DFT results

- YBe13 (space group Fm-3c): r2SCAN meta-GGA absorption cross section per unit volume of a small sphere in water from 400 to 700 nm 15 μm²/μm³, absorption cross section per unit volume of a small sphere in water from 700 to 1350 nm 8.3 μm²/μm³
- MgV4O4(PO4)4 (space group P-1): r2SCAN+U E_VBM − E_VBM(opposite spin) 0.81 eV, energy of the other spin channel's band edge above the conduction band minimum 0.15 eV
- Zr2Nb3Ga4 (space group No. 14): r2SCAN meta-GGA main component V_zz of the EFG tensor at Zr -3.11 ×10²¹ V/m², η_Q(Zr) 0.78, absolute value of the nuclear quadrupole coupling constant of zirconium 13.2 MHz, position of the highest-frequency peak in the zirconium NQR spectrum 3.63 MHz
- Zr3AuC (space group No. 63): r2SCAN meta-GGA average Bader volume of Zr 15.4 Å3, average Bader volume of Au 29.4 Å3, average Bader volume of C 15.3 Å3